With HSE06, of the electrons alone, at long wavelengths, we obtain for monoclinic ordered Zr0.25Ti0.75O2 (P2/c) a birefringence of 0.186 and a refractive index of 2.341.

With r2SCAN, we obtain for CoZnInGa (P42nm) a density of 7.55 g/cm³, an energy above competing phases of 52 meV/atom, a cohesive energy of 2.92 eV/atom and a states at Fermi level of 0.14 per eV per atom.

With r2SCAN, we obtain for orthorhombic HfTa8MoGa2(001) (Cccm) a work function of 3.9 eV.

With r2SCAN, we obtain for rhombohedral CaHgO2(01-12) (R-3m) an ionization energy of 5.4 eV.

Calculations on TiO (I4/mmm) with r2SCAN+U yield a formation energy of -2.5 eV/atom. In the lab, TiO (cubic, Fm-3m) shows a formation enthalpy of -519.7 kJ/mol (298 K).

Calculations on hexagonal Pa3O8 (P-62m) with r2SCAN yield a bulk modulus of 176 GPa.

Calculations on Rb2ZnGeTe4 (C2/c) (temperature: 300) with Boltzmann equation in r2SCAN+rVV10 yield a mean width of the phonons, as a share of their frequency, at 300 K by the Boltzmann equation in r2SCAN of 10.41 %.

Calculations on tetragonal CoFe3S4 (P-42m) with r2SCAN yield a net magnetic moment of 0.0 μB/atom.